CoNi in P4/nmm was studied in mBEEF, where its volume equals 10.6 Å³/atom.
Within r²SCAN+D3(BJ), CsKCAs2 in Cm ((1,1) superlattice) is found to have a highest Γ-point phonon frequency of the simulation cell of 1126 1/cm.
NiPdSi in P4/nmm was studied in r²SCAN, where its volume equals 12.6 Å³/atom.
ordered Hf0.5Zr0.5Ni2Si2 in Cmmm ((1,1) superlattice) was studied in r²SCAN, where its electronic DOS in a window of about ±0.4 eV centered on the Fermi energy equals 0.549 states/eV per atom.
ordered Ta0.5Nb0.5Zn2Tl in P4/mmm ((1,1) superlattice) was studied in SevenNet-l3i5 (machine-learned potential), where its bulk elastic modulus equals 93 GPa.
SrNiPtGe in P2/m ((1,1) superlattice) was studied in r²SCAN, where its E_form equals -0.61 eV per atom.
Within PBEsol, CsSbS2 in R3m is found to have a calculated band-gap energy of 0.65 eV.
ScCu2Ag2Sn in Imm2 ((1,1) superlattice) was studied in PBEsol, where its volume equals 16.7 Å³/atom.
Within LDA, Co2Al2Ge in P-3m1 is found to have an electronic DOS in a window of about ±0.4 eV centered on the Fermi energy of 0.605 states/eV per atom.
B2 CoFe in Pm-3m was studied in PBEsol, where its electronic DOS in a window of about ±0.4 eV centered on the Fermi energy equals 0.895 states/eV per atom, its electron spin polarization in an energy window around E_F equals -64.91 % and its highest spin moment of any atom equals 2.715 Bohr magnetons. As measured, it has an ordered moment of 2.8 μB (for Fe, ordered alloy, approximate, neutron diffraction and magnetization).
Within r²SCAN, ordered GaP0.5As0.25Sb0.25 in I-4 is found to have a volume of 22.8 Å³/atom.
Within SOGGA, CuNi in P-3m1 ((2,2) superlattice) is found to have a net spin moment of 0.19 Bohr magnetons per atom.
Within r²SCAN+D3(BJ), MnS2 in P6_3/mmc (remark: doubtful: it relaxed to a cell whose proportions differ from the given one's by over 8%) is found to have an E_form of -0.64 eV per atom. When MnS2 (hauerite, Pa-3) is measured, the formation enthalpy is -223.8 kJ/mol (298 K).
Within MACE-MPA-0 (machine-learned potential), CrMoP2 in P-3m1 ((1,1) superlattice) is found to have a VRH shear modulus G of 131.2 GPa, an aggregate Young's modulus Y (VRH) of 322.7 GPa, a highest Γ-point phonon frequency of the simulation cell of 394.9 1/cm, a ν (Hill average) of 0.230, a longitudinal acoustic velocity (polycrystalline average) of 7.624 km s⁻¹ and a S-wave velocity of the polycrystalline material of 4.516 km s⁻¹.
SnBiSe3 in P2_1/m was studied in rev-vdW-DF2, where its volume equals 27.5 Å³/atom.
Within SevenNet-0 (machine-learned potential), CoSn2 in I4/mcm is found to have an E_form of -0.10 eV per atom.
Within r²SCAN, Mg2CoRhGa3 in P2/m ((2,2) superlattice) is found to have a volume of 15.9 Å³/atom.
Within r²SCAN, MgMnSe2 in P4/mmm ((1,1) superlattice) (remark: not the ground state) is found to have a crystal density of 4.817 g/cm3, a mean NN distance of 2.734 angstrom, an a-axis lattice constant of 3.866 angstrom, a lattice parameter c of 5.470 angstrom, a mean nearest-neighbour (NN) distance of magnesium for a coordination number of 6 of 2.734 angstrom and a mean nearest-neighbour (NN) distance of manganese for a coordination number of 6 of 2.734 angstrom.
Within HSE03+SOC, ZrVCN in Pmma is found to have a volume of 10.6 Å³/atom.
An isolated sheet of ordered Ga0.5Al0.5Se0.5S0.5 (180°-twisted bilayer, Se-on-S stacking) was studied in HSE06+D3, where its calculated E_g (direct) equals 2.941 eV and its bilayer binding energy equals 0.137 J m⁻².
ordered Cr2As0.5P0.5 in P4/mmm ((1,1) superlattice) was studied in PBEsol (remark: not the ground state), where its volume equals 13.8 Å³/atom.
Within WC, ScTiAu2 in Pmm2 ((1,1) superlattice) is found to have a volume of 17.6 Å³/atom.
An isolated sheet of SnZnS2 (bilayer, 180° twist, S on top of S) was studied in r²SCAN (remark: doubtful), where its WF equals 3.26 eV.
VRu2Zn in Fm-3m was studied in AM05 (remark: doubtful: it includes the strain energy of another functional's geometry), where its E_form equals -0.19 eV per atom.
An isolated sheet of Te2As2S (180°-twisted bilayer, Te-on-S stacking) was studied in r²SCAN+D3(BJ), where its bilayer binding energy equals 0.345 J m⁻².
Within PBEsol, Co2NiCuAl2In2 in Pmm2 (1 + 1 superlattice) is found to have an E_form of -0.16 eV per atom.
ordered Ta0.5Nb0.5Ir3 in P-3m1 ((2,2) superlattice) was studied in LDA, where its calculated band-gap energy equals 0.00 eV.
SnPbBiSbO4Cl2 in Amm2 ((1,1) superlattice) was studied in LAK, where its volume equals 20.0 Å³/atom.
Within HSE06, AgLaPt2Al2 in P-3m1 is found to have a calculated band-gap energy of 0.00 eV.
Within PBEsol, BaCo2GaAs in Cmme (2 + 2 superlattice) is found to have an electron spin polarization in an energy window around E_F of 2.09 % and a highest spin moment of any atom of 0.252 Bohr magnetons.
CaRhO in P4_2/mmc was studied in TM (remark: doubtful: it includes the strain energy of another functional's geometry), where its E_form equals -1.23 eV per atom.
ordered KZr0.5Ti0.5O3 in P2/m ((2,2) superlattice) was studied in HSE06, where its crystal density equals 3.894 g/cm3, its mean NN distance equals 1.967 angstrom, its a-axis lattice constant equals 7.022 angstrom, its unit-cell parameter b equals 4.074 angstrom, its lattice parameter c equals 9.524 angstrom and its cell angle beta (conventional cell) equals 101.3 degrees.